Relaxed structures from a DFT study of these cases, among others:
- the reaction HBr(g) → HBr(surface, split or whole) on initially bare rutile SnO2(110), after adsorbing 0.8 HBr per nm²
- the reaction HBr(g) → HBr(surface, split or whole) on initially bare rutile SnO2(110), after adsorbing 1.6 HBr per nm²
- the removal of one surface atom as H2O(g) on initially bare rutile SnO2(110), after adsorbing 1.6 HBr per nm²
- the reaction HBr(g) → HBr(surface, split or whole) on initially bare rutile SnO2(110), after adsorbing 2.3 HBr per nm²
- the removal of one surface atom as H2O(g) on initially bare rutile SnO2(110), after adsorbing 2.3 HBr per nm²
- the reaction HBr(g) → HBr(surface, split or whole) on initially bare rutile SnO2(110), after adsorbing 3.1 HBr per nm²
- the removal of one surface atom as SnBr4(g) on initially bare rutile SnO2(110), after adsorbing 3.1 HBr per nm²
- the removal of one surface atom as H2O(g) on initially bare rutile SnO2(110), after adsorbing 3.1 HBr per nm²

They can include metastable forms and reference structures, such as a clean host or a free molecule. Learned potentials proposed many of the starting structures, and made any amorphous part.

The surface at one coverage (Br9H9O96Sn48), relaxed in r2SCAN+rVV10 with the first 72 atoms held:
162
Lattice="11.7086 0 0 4.0184 10.9974 0 0 0 32" pbc="T T F"
O 7.163 0.916 2
O 9.784 2.749 2
O 12.405 4.582 2
O 3.318 6.415 2
O 5.939 8.248 2
O 8.56 10.081 2
Sn 5.852 0 3.164
Sn 8.473 1.833 3.164
Sn 11.095 3.666 3.164
Sn 13.716 5.498 3.164
Sn 4.628 7.331 3.164
Sn 7.25 9.164 3.164
O 9.682 0.104 3.285
O 4.644 1.728 3.286
O 12.303 1.937 3.285
O 7.265 3.561 3.286
O 3.216 3.77 3.285
O 9.886 5.394 3.286
O 5.837 5.603 3.285
O 12.507 7.226 3.286
O 8.458 7.436 3.285
O 3.42 9.059 3.286
O 11.079 9.269 3.285
O 6.041 10.892 3.286
Sn 11.706 0 3.57
Sn 2.619 1.833 3.57
Sn 5.24 3.666 3.57
Sn 7.861 5.498 3.57
Sn 10.482 7.331 3.57
Sn 13.104 9.164 3.57
O 7.163 0.916 4.616
O 9.784 2.749 4.616
O 12.405 4.582 4.616
O 3.318 6.415 4.616
O 5.939 8.248 4.616
O 8.56 10.08 4.616
O 11.706 0 5.556
O 2.619 1.833 5.556
O 5.24 3.666 5.556
O 7.861 5.499 5.556
O 10.482 7.332 5.556
O 13.103 9.165 5.556
Sn 7.163 0.916 6.634
Sn 9.784 2.749 6.634
Sn 12.405 4.582 6.634
Sn 3.317 6.415 6.634
Sn 5.939 8.248 6.634
Sn 8.56 10.081 6.634
O 9.226 0.756 6.745
O 5.099 1.077 6.744
O 11.847 2.589 6.745
O 7.72 2.91 6.744
O 2.76 4.421 6.745
O 10.341 4.743 6.744
O 5.381 6.254 6.745
O 12.962 6.576 6.744
O 8.002 8.087 6.745
O 3.875 8.409 6.744
O 10.623 9.92 6.745
O 6.496 10.242 6.744
Sn 1.308 0.916 6.898
Sn 3.929 2.749 6.898
Sn 6.551 4.582 6.898
Sn 9.172 6.415 6.898
Sn 11.793 8.248 6.898
Sn 14.414 10.081 6.898
O 11.706 0 8.166
O 2.619 1.833 8.166
O 5.24 3.666 8.166
O 7.861 5.498 8.166
O 10.482 7.331 8.166
O 13.104 9.164 8.166
O 7.162 0.917 8.748
O 12.404 4.583 8.749
O 5.938 8.249 8.749
O 9.778 2.759 8.75
O 3.311 6.425 8.75
O 8.554 10.091 8.75
Sn 8.476 1.839 10.065
Sn 11.089 3.664 10.067
Sn 13.718 5.505 10.065
Sn 4.622 7.33 10.067
Sn 7.252 9.171 10.065
Sn 9.865 10.996 10.067
Sn 11.703 0.004 10.214
O 9.655 0.153 10.152
O 4.676 1.691 10.168
Sn 2.616 1.837 10.198
O 12.267 1.978 10.151
O 7.287 3.518 10.168
Sn 5.237 3.67 10.214
O 3.189 3.819 10.152
O 9.919 5.357 10.168
Sn 7.859 5.503 10.198
O 5.8 5.644 10.151
O 12.53 7.184 10.168
Sn 10.479 7.335 10.214
O 8.431 7.485 10.152
O 3.452 9.022 10.168
Sn 13.101 9.169 10.198
O 11.043 9.31 10.151
O 6.064 10.85 10.168
O 7.177 0.898 11.366
O 9.782 2.75 11.404
O 12.419 4.564 11.366
O 3.316 6.416 11.404
O 5.953 8.23 11.366
O 8.558 10.082 11.404
O 2.607 1.854 12.215
O 7.849 5.52 12.215
O 13.092 9.186 12.215
O 11.679 0.035 12.279
O 5.213 3.701 12.279
O 10.455 7.366 12.279
Sn 7.165 0.919 13.409
O 5.119 1.11 13.396
O 11.832 2.604 13.443
O 7.69 2.904 13.373
Sn 12.407 4.585 13.409
O 10.361 4.776 13.396
O 5.366 6.27 13.443
O 12.932 6.57 13.373
Sn 5.941 8.251 13.409
O 3.895 8.442 13.396
O 10.608 9.936 13.443
O 6.466 10.236 13.373
O 9.211 0.775 13.488
Sn 1.32 0.941 13.52
Sn 3.903 2.75 13.519
Sn 9.759 2.784 13.493
O 2.744 4.441 13.488
Sn 6.563 4.607 13.52
Sn 9.145 6.416 13.519
Sn 3.293 6.45 13.493
O 7.987 8.106 13.488
Sn 11.805 8.273 13.52
Sn 8.535 10.116 13.493
Sn 14.388 10.082 13.519
O 2.644 1.804 14.78
O 7.886 5.469 14.78
O 13.129 9.135 14.78
O 7.076 0.931 15.513
O 12.318 4.597 15.513
O 5.852 8.263 15.513
Br 0.01 0.005 15.572
Br 5.252 3.671 15.572
Br 10.494 7.337 15.572
H 6.216 0.554 15.823
H 2.482 2.122 15.786
H 11.459 4.22 15.823
H 7.725 5.788 15.786
H 4.992 7.886 15.823
H 12.967 9.454 15.786
Br 9.649 2.954 16.033
Br 3.183 6.62 16.033
Br 8.425 10.286 16.033
H 7.768 0.464 16.123
H 13.01 4.13 16.123
H 6.544 7.795 16.123
Br 2.21 2.924 17.447
Br 7.452 6.59 17.447
Br 12.694 10.255 17.447

The surface at one coverage (Br9H9O96Sn48), relaxed in r2SCAN+rVV10 with the first 72 atoms held:
162
Lattice="11.7086 0 0 4.0184 10.9974 0 0 0 32" pbc="T T F"
O 7.163 0.916 2
O 9.784 2.749 2
O 12.405 4.582 2
O 3.318 6.415 2
O 5.939 8.248 2
O 8.56 10.081 2
Sn 5.852 0 3.164
Sn 8.473 1.833 3.164
Sn 11.095 3.666 3.164
Sn 13.716 5.498 3.164
Sn 4.628 7.331 3.164
Sn 7.25 9.164 3.164
O 9.682 0.104 3.285
O 4.644 1.728 3.286
O 12.303 1.937 3.285
O 7.265 3.561 3.286
O 3.216 3.77 3.285
O 9.886 5.394 3.286
O 5.837 5.603 3.285
O 12.507 7.226 3.286
O 8.458 7.436 3.285
O 3.42 9.059 3.286
O 11.079 9.269 3.285
O 6.041 10.892 3.286
Sn 11.706 0 3.57
Sn 2.619 1.833 3.57
Sn 5.24 3.666 3.57
Sn 7.861 5.498 3.57
Sn 10.482 7.331 3.57
Sn 13.104 9.164 3.57
O 7.163 0.916 4.616
O 9.784 2.749 4.616
O 12.405 4.582 4.616
O 3.318 6.415 4.616
O 5.939 8.248 4.616
O 8.56 10.08 4.616
O 11.706 0 5.556
O 2.619 1.833 5.556
O 5.24 3.666 5.556
O 7.861 5.499 5.556
O 10.482 7.332 5.556
O 13.103 9.165 5.556
Sn 7.163 0.916 6.634
Sn 9.784 2.749 6.634
Sn 12.405 4.582 6.634
Sn 3.317 6.415 6.634
Sn 5.939 8.248 6.634
Sn 8.56 10.081 6.634
O 9.226 0.756 6.745
O 5.099 1.077 6.744
O 11.847 2.589 6.745
O 7.72 2.91 6.744
O 2.76 4.421 6.745
O 10.341 4.743 6.744
O 5.381 6.254 6.745
O 12.962 6.576 6.744
O 8.002 8.087 6.745
O 3.875 8.409 6.744
O 10.623 9.92 6.745
O 6.496 10.242 6.744
Sn 1.308 0.916 6.898
Sn 3.929 2.749 6.898
Sn 6.551 4.582 6.898
Sn 9.172 6.415 6.898
Sn 11.793 8.248 6.898
Sn 14.414 10.081 6.898
O 11.706 0 8.166
O 2.619 1.833 8.166
O 5.24 3.666 8.166
O 7.861 5.498 8.166
O 10.482 7.331 8.166
O 13.104 9.164 8.166
O 9.784 2.751 8.74
O 7.152 0.901 8.754
O 12.414 4.591 8.754
O 3.315 6.413 8.762
O 5.947 8.244 8.76
O 8.567 10.073 8.768
Sn 8.464 1.823 10.043
Sn 11.104 3.671 10.046
O 7.294 3.513 10.139
Sn 2.009 5.498 10.09
Sn 4.631 7.33 10.077
Sn 7.252 9.165 10.089
Sn 9.868 10.995 10.099
O 9.654 0.148 10.153
O 4.673 1.683 10.155
Sn 2.619 1.829 10.202
O 12.271 1.981 10.154
Sn 5.24 3.662 10.192
O 3.183 3.811 10.162
O 9.921 5.355 10.16
Sn 7.862 5.494 10.193
O 5.808 5.643 10.159
O 12.534 7.184 10.177
Sn 10.485 7.331 10.217
O 8.435 7.476 10.186
O 3.451 9.015 10.153
Sn 13.108 9.165 10.205
O 11.051 9.307 10.187
O 6.072 10.849 10.15
Sn 4.02 10.994 10.198
O 9.772 2.762 11.341
O 7.183 0.914 11.406
O 12.389 4.582 11.407
O 3.306 6.431 11.407
O 5.936 8.247 11.403
O 8.558 10.089 11.422
O 2.616 1.815 12.233
O 5.245 3.648 12.215
O 7.872 5.461 12.22
O 13.13 9.167 12.242
O 4.029 10.984 12.225
O 10.5 7.317 12.292
O 9.262 0.774 13.423
O 5.134 1.11 13.401
O 11.814 2.561 13.406
Sn 9.773 2.758 13.361
O 7.72 2.92 13.437
O 2.752 4.401 13.369
O 10.323 4.74 13.436
O 5.385 6.237 13.367
O 8.025 8.087 13.395
O 10.638 9.916 13.436
O 6.48 10.229 13.411
Sn 1.31 0.905 13.512
Sn 7.183 0.909 13.493
Sn 3.932 2.742 13.487
Sn 6.533 4.568 13.486
Sn 12.407 4.555 13.489
Sn 3.32 6.403 13.477
Sn 9.136 6.393 13.499
O 12.952 6.563 13.477
Sn 5.946 8.239 13.479
Sn 11.83 8.267 13.515
O 3.884 8.398 13.473
Sn 8.555 10.103 13.506
Sn 14.447 10.088 13.516
O 2.601 1.873 14.794
O 13.148 9.183 14.809
O 4.062 10.962 14.829
O 5.213 3.677 14.852
O 7.803 5.487 14.85
H 4.752 4.316 15.444
H 7.351 6.152 15.427
O 9.653 2.917 15.457
Br 10.46 7.346 15.568
H 11.552 0.271 15.774
H 2.718 1.776 15.77
H 13.179 9.11 15.802
H 9.123 2.213 15.914
H 10.498 3.11 15.934
Br 12.311 4.285 16.042
Br 3.38 6.137 16.008
Br 6.14 7.999 16.018
Br 8.478 10.367 15.999
Br 7.411 0.948 16.054
Br 11.139 0.923 17.676
H 14.089 10.207 17.93
H 1.45 1.526 17.996
Br 2.856 1.994 18.048
Br 13.269 8.943 17.964
